Calculated properties

## strontium palladium hydride SrPdH6 (R-3m, No. 166), on the lattice of SrNiH6
GGA-PBEsol results
median energy of the optical transitions: 4.075 eV

## intermetallic Ti6Co5Ir (Immm, No. 71)
r2SCAN+rVV10 results
density of states within about 0.4 eV of the Fermi level: 0.636 states/eV per atom
spin polarisation near the Fermi level: 65.31 %
largest spin moment on one atom: 1.469 μB